Calculated properties

Calculations on SnO2 (space group P3221) (on the lattice of TiO2) with HSE06 yield a calculated minimum direct band gap of 3.515 eV. Experiment gives unstrained SnO2 (rutile, P42/mnm) a band gap of 3.6 eV (direct, low temperature).